First-principles data

Sc₄SbTe₃ (P6₃/mmc, #194), (101̄1) surface plane by r2SCAN → specific surface energy 0.74 J m⁻²
Sc₆Rh₅ (I4/mmm, #139) by r2SCAN (remark: the magnetic order is undecided) → maximum local magnetic moment 0.34 μ_B, saturation magnetisation μ_0M_s 0.09 T, abs((N_↑ − N_↓)/(N_↑ + N_↓)) at EF 23 %, E(lowest non-FM order) − E(FM) 1 meV per magnetic atom
YZr₁₅Si₁₆ (Cm, #8) by r2SCAN → total magnetic moment per atom 0.00 μB/atom
Cd₅OS₄ (I4̄m2, #119) by G0W0@r2SCAN → calculated electronic energy gap Eg in the G0W0 approximation 1.93 eV
Sc₅Se₄ (I4/m, #87) by r2SCAN+rVV10 → shear modulus 26 GPa, Young's modulus 68 GPa
La2SbN (P21/m) by r2SCAN → compression modulus 63 GPa
AgCd₂InSe₄ (I4̄2m, #121) by r2SCAN → ΔE for the lowest-energy site swap of two unlike atoms 0.24 eV
Mg₂Ge₃O₈ (P4₃32, #212) by TASK → calculated min. direct gap minus Eg (TASK mGGA) 0.04 eV